Computed values

NaC₄N₃ [P1̄]
functional: r²SCAN+SOC
electronic band gap at the r2SCAN+SOC level: 3.98 eV